CsKOsO₄ (I-4, no. 82) by DFT (PBEsol) -> electron band mass 3.25 m₀
NaScGeO₄ (I-4, no. 82) by SCAN+rVV10 -> electron band mass 0.55 m₀
Zn₆S₂SeTe₃ (P3m1, no. 156) by r2SCAN+D3(BJ) -> electron band mass 0.16 m₀
Sn2BO3Br (P321) by mBEEF -> electron band mass 0.82 m₀
Mg₂CdZnSe₄ (R3m, no. 160) by MGGAC -> electron band mass 0.27 m₀
Hg₅Zn₂S₇ (I-4m2, no. 119) by r2SCAN meta-GGA -> electron band mass 0.05 m₀
CsNaTe (P-6m2, no. 187) by r2SCAN meta-GGA -> electron band mass 0.27 m₀
PbZnBr2I2 (C2/m) by rVV10 -> electron band mass 0.34 m₀
Li₂Cd₂PAs (R3m, no. 160) by DFT-LDA -> electron band mass 0.04 m₀
Cs₃K₃BrCl₂I₃ (Cm, no. 8) by DFT (PBEsol) -> electron band mass 0.36 m₀
CuCNTe (P6₃mc, no. 186) by r2SCAN meta-GGA -> electron band mass 0.67 m₀
MgIn₂S₄ (I-4, no. 82) by DFT (PBEsol) -> electron band mass 0.22 m₀